We ran SevenNet-l3i5 (machine-learned potential) on Bi2CoMnSb2 [#6] (remark: doubtful: the cell and its end members may not have kept one structure) and found that its energy relative to the composition-weighted average of MnCoSb4 and MnCoBi4 in their P2/m forms is 5.472 meV per atom.